PBEsol gives Hf3InB (space group Pm-3m) a density of 11.63 g cm⁻³ and a D(EF) of 0.50 per eV per atom.
rev-vdW-DF2 predicts that Rb2PtBr4 (space group P4/mmm) has a density of 4.49 g cm⁻³ and an energy above the lowest-energy combination of other phases of 52 meV atom⁻¹.
r2SCAN gives Mo2CH (space group I4_1/amd) a density of 8.84 g cm⁻³, an energy above the lowest-energy combination of other phases of 79 meV atom⁻¹, an E_coh of 5.38 eV/atom and a D(EF) of 0.42 per eV per atom.
r²SCAN+rVV10 predicts that S3O8 (space group P1) has a density of 2.13 g cm⁻³, an energy above the lowest-energy combination of other phases of 52 meV atom⁻¹ and an E_coh of 4.00 eV/atom.
Experimentally, TiRh (phase not stated) has a density of 8.31 g/cm³. r2SCAN gives tetragonal TiRh a density of 8.51 g cm⁻³, an energy above the lowest-energy combination of other phases of 25 meV atom⁻¹, an E_coh of 5.85 eV/atom and a D(EF) of 1.23 per eV per atom.
r²SCAN+rVV10 gives Ac3ZrSb3Te2 (space group P6_3/mcm) a density of 8.07 g cm⁻³, an E_coh of 4.83 eV/atom and a D(EF) of 0.10 per eV per atom.
r2SCAN predicts that LiMgNb3O9 (space group Cc) has a density of 4.64 g cm⁻³ and an E_coh of 6.31 eV/atom.
r2SCAN gives ZnAl2As4 (space group Pna2_1) a density of 4.29 g cm⁻³, an energy above the lowest-energy combination of other phases of 52 meV atom⁻¹ and an E_coh of 3.28 eV/atom.
r²SCAN+rVV10 gives CsCuMgTe2 (space group Cccm) a density of 5.09 g cm⁻³, an energy above the lowest-energy combination of other phases of 27 meV atom⁻¹ and an E_coh of 3.23 eV/atom.
vdW-DF3-opt2 gives Hf2Ta3Se2 (space group I4/mmm) a density of 12.91 g cm⁻³, an energy above the lowest-energy combination of other phases of 60 meV atom⁻¹ and a D(EF) of 0.66 per eV per atom.
r2SCAN gives ZrRuRhSn (space group F-43m) a density of 10.14 g cm⁻³, an energy above the lowest-energy combination of other phases of 62 meV atom⁻¹, an E_coh of 5.86 eV/atom and a D(EF) of 0.38 per eV per atom.
r²SCAN+rVV10 gives SbAsO3 (space group Pca2_1) a density of 5.07 g cm⁻³, an energy above the lowest-energy combination of other phases of 38 meV atom⁻¹ and an E_coh of 4.23 eV/atom.
r²SCAN+D4 predicts that SbOBr (space group Cmcm) has a density of 5.12 g cm⁻³ and an energy above the lowest-energy combination of other phases of 42 meV atom⁻¹.
r2SCAN predicts that Cs3AgGe4 (space group Pmmn) has a density of 4.46 g cm⁻³, an energy above the lowest-energy combination of other phases of -34 meV atom⁻¹ and an E_coh of 2.83 eV/atom.
r²SCAN+rVV10 gives NaBr2Cl (space group P4/mmm) a density of 2.89 g cm⁻³, an energy above the lowest-energy combination of other phases of 110 meV atom⁻¹ and an E_coh of 2.32 eV/atom.
Measurements on LiAs (monoclinic, P21/c) find a density of 3.77 g/cm³ (X-ray). r2SCAN gives LiAs (space group P2_12_12_1) a density of 3.65 g cm⁻³, an energy above the lowest-energy combination of other phases of 8 meV atom⁻¹ and an E_coh of 2.79 eV/atom.